Simulation summary

a-InGaZnO4 obtained at a quenching rate of 270 K ps⁻¹, O atom (bonded to 3 In and 1 Zn; 2.86 Å from the defect) at an O vacancy holding one H (charge -1; as H on metal; the missing O was bonded to 2 In and 2 Zn; nearest metals Zn at 1.8 Å, In at 2.1 Å, Zn at 2.1 Å, In at 2.4 Å and Ga at 3.3 Å) by r²SCAN (remark: not checked against measurements; a learned potential made the glass; it may ionize in a larger cell; metals trap two of the electrons, and in HSE06 such forms are almost never as stable as charge +1; without the cell's charged background, about 0.2 eV higher per unit of positive charge; with the core hole its sign may differ) => O 1s binding energy shift in the initial-state approximation, relative to the O mean in the pristine film -0.13 eV, ΔEB(O 1s, initial state) with respect to the same site in the defect-free cell -0.30 eV